r²SCAN gives the recoil ejection of H from the surface of Si0.5Ge0.5(100)-(2×1), with one H on each dimer atom, then modified (added HF: 1.6 per nm²) (kick along the outward normal to the H atom, which has 1 H-Ge bond to the surface and is outermost, 1.22 nm² cell at 0 K) (remark: Bader's method divides the host's own bonds unreliably) an avg. Bader charge (bonded Ge neighbors, pre-kick) of 0.22 e.